First-principles data

r2SCAN+rVV10 run on zero-bias junction of FE Hf0.5Zr0.5O2(001) (Pca2_1) with Ti-terminated TiN(111) on both sides, 10 cation planes thick, ordered alloy, rock-salt TiN strained to fit the film, abrupt single-domain model, polarization counted from cubic fluorite, at the interface that the polarization points away from (remark: not checked against measurements; the film became distorted at an interface) finished: areal density of contacts from the film's O to the electrode's Ti = 22.7 per nm², shortest length of contacts from the film's O to the electrode's Ti = 2.08 Å, mean length of contacts from the film's O to the electrode's Ti = 2.16 Å, areal density of contacts from the film's Zr to the electrode's Ti = 13.9 per nm², shortest length of contacts from the film's Zr to the electrode's Ti = 2.90 Å, mean length of contacts from the film's Zr to the electrode's Ti = 3.47 Å